Crystal; Space group; Case; Theory; Average nearest-neighbor outward relaxation at the defect site [angstrom]; Largest host-atom relaxation distance [angstrom]
Zr2InSn; P4/mmm; neutral Sn-on-In antisite, 32-atom cell; DFT-r2SCAN; 0.007; 0.039
Sc2Ga3Al3N8; Pm; neutral N vacancy (next to 1 Al and 3 Sc), 32-atom cell; DFT-r2SCAN; -0.058; 0.087
MgNbPd6; P4/mmm; neutral Mg vacancy defect (VMg), 32 atoms per supercell; DFT-r2SCAN; -0.011; 0.018
InGa3Al2As6; Pm; neutral antisite As on the Ga sublattice (AsGa) (site 1 of 3), 48 atoms per supercell; DFT-HSE06; 0.125; 0.188
SnGe3; R3m; neutral Sn vacancy defect (VSn) (site 2 of 2), 32 atoms per supercell; DFT-r2SCAN; -0.334; 0.450
B4 magnesium selenide; -; neutral Mg vacancy defect (VMg), 36 atoms per supercell; DFT-r2SCAN; 0.021; 0.055
HfZrGe2; R-3m; neutral Zr-on-Hf antisite, 28-atom cell; DFT-r2SCAN; 0.014; 0.014
trilithium hexafluorovanadate; C2/c; neutral Li vacancy defect (Va_{Li}) (site 5 of 5), 60 atoms per supercell; DFT-r2SCAN; 0.155; 0.232
RbHg2InTe4; I222; neutral antisite Te on the Hg sublattice (TeHg), 32 atoms per supercell; DFT-PBEsol; 0.154; 0.282
TiCu6Al6; C2/m; neutral Cu-on-Al antisite (site 1 of 3), 26-atom cell; DFT-r2SCAN; -0.032; 0.082
La2CuAl3; P63/mmc; neutral Cu vacancy defect (VCu), 36 atoms per supercell; DFT-r2SCAN; 0.086; 0.090
Ti2W2C3; R3m; neutral C vacancy defect (VC) (next to 6 W), 28 atoms per supercell; DFT-r2SCAN; -0.105; 0.156